compound; symmetry; theory; enthalpy of formation [eV per atom]
Mn4AsCl5; Imma, #74; r²SCAN+U+rVV10; -1.15
L12-ordered Fe3Pt; -; DFT (PBEsol); -0.01
SbCNCl6; I4, #79; optB86b-vdW; -0.43
Li2NiN; P6/mmm, #191; DFT (PBEsol); -0.38